{"formula": "H at an O vacancy near the interface of amorphous Al2O3 with ZnO(11-20)", "case": "at a depth of 0.5 Å in the ZnO from interface 1", "xc": "DFT-r2SCAN", "remark": "one site in one model; the passivant doesn't stay bonded at the defect; its depth differs with its charge; the same calculation in HSE06 missed its lab check", "(+3/+1) charge transition level above the VBM of ZnO [eV]": 1.02}